First-principles data

| Compound | Space group | Case | Theory | Volume [Å³/atom] |
|---|---|---|---|---|
| Mn6Ga2SnSi3 | Cmmm | - | DFT (PBEsol) | 12.4 |
| Au3In4 | R-3m, no. 166 | - | MACE-MPA-0 (machine-learned potential) | 23.7 |
| NbCo3Si4 | R3 | - | DFT (PBEsol) | 12.1 |
| PtRh2Zn | Cmmm, no. 65 | - | DFT (r2SCAN) | 14.0 |
| ordered CsK0.5Rb0.5PtC2 | Cm, no. 8 | - | hybrid DFT (HSE06) | 27.7 |
| Lu2Sc4Bi3Te3 | C2/m, no. 12 | - | hybrid DFT (HSE06) | 27.0 |
| Ca4AsTe2Cl | I4/mmm | - | r²SCAN+D3(BJ) | 29.4 |
| ordered Mg0.25Cd0.25Zn0.5Te | R3m, no. 160 | - | r²SCAN+D3(BJ)-ATM | 31.0 |
| Y2AsO2 | I4/mmm | - | optB88-vdW | 18.2 |
| Ru3CoNi2 | Pmmm, no. 47 | - | PET-OMat-S (machine-learned potential) | 12.3 |
| ordered Cd0.2Zn0.8Se0.8Te0.2 | R3m, no. 160 | (11-20) plane strained biaxially by -1.6% | SevenNet-l3i5 (machine-learned potential) | 25.4 |
| Al3P2As | I-4m2, no. 119 | - | PET-OMAD-S+D3(BJ) (machine-learned potential) | 20.7 |